Computed values

PBEsol+SOC predicts that B2 ZnAg (+0.5% [111] uniaxial strain) has a density of states within about 0.2 eV of the Fermi level of 0.249 states/eV per atom and a mean Fermi velocity of 13.94 10⁵ m/s.